First-principles data

Calculations on PH3 on an initially clean (100) surface of TiN (coverage 0.86 per nm², intact) with vdW-DF2 yield a shortest bond from adsorbate P to surface Ti of 2.74 Å.